## BaLa2O2 (I4/mmm)
DFT-r2SCAN results
D_calc: 4.33 g/cm^3
decomposition energy (negative if stable): 15 meV atom⁻¹
cohesive energy per atom: 5.55 eV atom⁻¹
total DOS at the Fermi energy: 0.23 per eV per atom

## NaBa4Cd3 (P4/mmm)
DFT-r2SCAN results
D_calc: 4.55 g/cm^3
decomposition energy (negative if stable): 1 meV atom⁻¹
cohesive energy per atom: 1.83 eV atom⁻¹
total DOS at the Fermi energy: 0.80 per eV per atom

## CdBeSe2 (I-42d)
r2SCAN+rVV10 results
D_calc: 5.28 g/cm^3
decomposition energy (negative if stable): 22 meV atom⁻¹
cohesive energy per atom: 3.46 eV atom⁻¹

## magnesite (MgCO3) (R-3c)
r2SCAN+U results
D_calc: 3.02 g/cm^3
decomposition energy (negative if stable): -150 meV atom⁻¹
experimental value: density = 3.05 g/cm³ (magnesite, approximate specific gravity of mineral)

## Ag4HfTe4 (I-42m)
r2SCAN+rVV10 results
D_calc: 6.74 g/cm^3
decomposition energy (negative if stable): 126 meV atom⁻¹
cohesive energy per atom: 3.52 eV atom⁻¹

## BiTe (P-3m1)
rev-vdW-DF2 results
D_calc: 8.01 g/cm^3
decomposition energy (negative if stable): 4 meV atom⁻¹
total DOS at the Fermi energy: 0.03 per eV per atom
experimental value: density = 8.23 g/cm³ (tsumoite, calculated from X-ray cell)

## Cr2F5 (C2/c)
DFT-r2SCAN results
D_calc: 3.69 g/cm^3
decomposition energy (negative if stable): 27 meV atom⁻¹
cohesive energy per atom: 4.54 eV atom⁻¹

## In2Ta3S6 (P-62m)
DFT-r2SCAN results
D_calc: 6.92 g/cm^3
decomposition energy (negative if stable): 41 meV atom⁻¹
cohesive energy per atom: 5.25 eV atom⁻¹
total DOS at the Fermi energy: 0.26 per eV per atom